{"compound": "CdZnS₂", "space_group": "Pna2₁, No. 33", "system": "interstitial S, defect formation energy minimized over growth conditions", "method": "r²SCAN with HSE06 band edges", "E_form at the VBM (q = +3) [eV]": 1.34, "E_form at the VBM (q = +2) [eV]": 0.83, "E_form at the VBM (q = +1) [eV]": 1.10, "E_form at the VBM (q = 0) [eV]": 1.78, "E_form at the VBM (q = -2) [eV]": 7.05}
{"compound": "VO(PO4)", "space_group": "P4/n", "system": "interstitial Li", "method": "r²SCAN+rVV10 with HSE06 band edges", "PL band width W(300 K) for hole capture by the 0 state [eV]": 0.48}
{"compound": "monoclinic HfO₂", "space_group": "P2₁/c, No. 14", "system": "Sc–Lu defect pair (Sc_Hf–Lu_Hf)", "method": "r2SCAN", "metastable (−/2−) thermodynamic transition level above the valence band edge [eV]": 0.29}
{"compound": "rhombohedral LaAlO₃", "system": "interstitial N diffusion, charge state -1", "method": "HSE06", "remark": "this method missed its lab check", "three-dimensional diffusion barrier [eV]": 1.35}